{"compound": "clean (110) surface of molybdenum", "system": "surface Mo atom (bonded to 10 Mo, and to B and Cl of the adsorbate; 0.1 Å above the adsorbate-free surface's top heavy atom; one of 2 alike) beside reacted BCl3 (split into BCl (on Mo) and 2 × Cl (on Mo)), adsorbed at a surface density of 0.89 × 10¹⁴ per cm²", "method": "r2SCAN on r2SCAN+rVV10 geometries", "remark": "other products may be lower", "atoms-in-molecules (AIM) charge on Mo in the ground state [e]": 0.26, "atoms-in-molecules (AIM) charge on Mo with the core vacancy present and its charge counted [e]": -0.21, "highest minus lowest initial-state Mo 3d5/2 core-level shift (CLS) among like atoms [eV]": 0.15}